{"formula": "NbIrCo4", "sg": "F-43m", "xc": "DFT-r2SCAN", "energy of formation [eV per atom]": -0.20}
{"formula": "TiNbCN", "sg": "Pmma", "xc": "DFT-HSE06", "remark": "doubtful: it includes the strain energy of another functional's geometry", "energy of formation [eV per atom]": -1.12}
{"formula": "Sn3SeTe2", "sg": "Immm", "xc": "DFT-PBEsol", "energy of formation [eV per atom]": -0.33}
{"formula": "MgZn₃Te₄", "sg": "P3m1", "xc": "BLYP", "energy of formation [eV per atom]": -0.68}
{"formula": "Y₄In₂O₉", "sg": "Cm", "xc": "DFT (LDA)", "remark": "doubtful: it includes the strain energy of another functional's geometry", "energy of formation [eV per atom]": -3.23}
{"formula": "Sc3NiAu2", "sg": "P4/mmm", "xc": "MS0", "remark": "doubtful: it includes the strain energy of another functional's geometry", "energy of formation [eV per atom]": -0.81}
{"formula": "CaAu₅", "sg": "P6/mmm", "xc": "DFT-HSE06", "remark": "doubtful: it includes the strain energy of another functional's geometry", "energy of formation [eV per atom]": -0.40}
{"formula": "ZrPtSe₂Te₂", "sg": "P3m1", "xc": "SCAN+rVV10", "energy of formation [eV per atom]": -0.86}